Calculated properties

1. amorphous In-Ga-Zn oxide (In:Ga:Zn = 4:1:1), In atom (bonded to 5 O at 2.10 to 2.34 Å), defect-free, quenched sample 5: HSE06 on r2SCAN geometries (remark: such values missed their lab check, which had only other elements; a learned potential made the glass) ¹¹⁵In quadrupole coupling C_Q (eQV_zz/h) 202 MHz
2. a-InGaO (In:Ga = 1:1), In atom (bonded to 5 O at 2.04 to 2.26 Å) (the lower in coupling of 2 such), quenched sample no. 6, free of defects: HSE06 on r2SCAN geometries (remark: such values missed their lab check, which had only other elements; a learned potential made the glass) ¹¹⁵In quadrupole coupling C_Q (eQV_zz/h) -197 MHz